Simulation summary

When molybdenum at the carbon position in zinc-blende SiC (charge state +2, off-center Mo, free-carrier scattering neglected, defect concentration 1×10²⁰ cm⁻³) is calculated with r2SCAN + T-matrix and Boltzmann transport (remark: this method missed its lab check on dopants that give free carriers; the defect's scattering is probably a little low; may not be converged in the phonon mesh), the lattice thermal conductivity κ_L at 300 K for a boundary mean free path of 20 nm is 25.9 W/(m·K), the lattice thermal conductivity κ_L at 300 K for a boundary mean free path of 100 nm is 48.4 W/(m·K) and the lattice thermal conductivity κ_L at 300 K for a boundary mean free path of 1000 nm is 70.3 W/(m·K).

We ran r2SCAN + T-matrix and Boltzmann transport on phosphorus at the nitrogen position in w-AlN (spin-1/2 defect with q = +1, phonon-electron scattering omitted, mean over crystal directions) (remark: this method missed its lab check on dopants that give free carriers; the defect's scattering is probably a little low; leaves out scattering by the defect's spin or reorientation) and found that its phononic thermal conductivity at 300 K with 1 × 10¹⁷ defects per cubic centimeter is 342 W/(m·K), its lattice component of the thermal conductivity at 300 K with 1 × 10¹⁸ defects per cm³ is 325 W/(m·K), its κ_ph (T = 300 K, n_def = 1 × 10¹⁹ cm⁻³) is 245 W/(m·K), its κ_ph (T = 300 K, N_def = 1 × 10²⁰ cm⁻³) is 113 W/(m·K) and its lattice thermal conductivity at 300 K for a defect concentration of 1 × 10²¹ cm⁻³ is 37.3 W/(m·K).

When Ge on Ga's site in alpha-Ga2O3 in R-3c (charge +1, no free-carrier scattering, 1e20 defects/cm³, averaged over directions) is calculated with PBEsol (partly with r2SCAN force constants) + T-matrix and Boltzmann transport (remark: the same calculation in r2SCAN missed its lab check on dopants that give free carriers; the defect's scattering is probably a little low), the lattice thermal conductivity κ_L at 300 K for a boundary mean free path of 20 nm is 5.64 W/(m·K), the lattice thermal conductivity κ_L at 300 K for a boundary mean free path of 100 nm is 8.69 W/(m·K) and the lattice thermal conductivity κ_L at 300 K for a boundary mean free path of 1000 nm is 12.7 W/(m·K).

We ran HSE06 (partly with r2SCAN force constants) + T-matrix and Boltzmann transport on a substitutional beryllium atom in cubic diamond (C) (net charge -2 per defect, number density 1 x 10^20/cm^3, scattering by free charge carriers excluded) (remark: the same calculation in r2SCAN missed its lab check on dopants that give free carriers; from a small supercell, whose images affect the defect strongly) and found that its lattice thermal conductivity κ_L at 300 K for a boundary mean free path of 20 nm is 72.1 W/(m·K), its lattice thermal conductivity κ_L at 300 K for a boundary mean free path of 100 nm is 244 W/(m·K) and its lattice thermal conductivity κ_L at 300 K for a boundary mean free path of 1000 nm is 720 W/(m·K).